First-principles data

Formula & Space group & Theory & Lowest optical phonon frequency at Γ (imaginary shown as negative) [cm⁻¹] \\
\hline
cubic YScPd$_2$ & Fm$\bar{3}$m & vdW-DF3-opt2 & 75.94 \\